First-principles data

Formula, Symmetry, Method, Remark, Result
GeSiO4, I-4, r²SCAN, signs depend on the cell's orientation, electrons' part of the Pockels coefficient (r63) -0.82 pm/V; electrons' part of the Pockels coefficient (r41) -0.81 pm/V; electrons' part of the Pockels coefficient (r51) 0.38 pm/V; electrons' part of the Pockels coefficient (r13) 0.39 pm/V
GeNb2O6, R3, r²SCAN, signs depend on the cell's orientation, electrons' part of the Pockels coefficient (r22) 0.60 pm/V; electrons' part of the Pockels coefficient (r51) -0.42 pm/V; electrons' part of the Pockels coefficient (r33) 0.33 pm/V; electrons' part of the Pockels coefficient (r11) 0.00 pm/V; electrons' part of the Pockels coefficient (r41) 0.00 pm/V; electrons' part of the Pockels coefficient (r13) -0.40 pm/V